[optB88-vdW//rev-vdW-DF2] elementary step cyclo[CH(O)CH2CH2CHCHCH2CH2CH]* → 1,5-COD* + O* over Cu(111), cod: 1,5-cyclooctadiene (remark: not checked against measurements): reaction energy (each species adsorbed separately) = -0.10 eV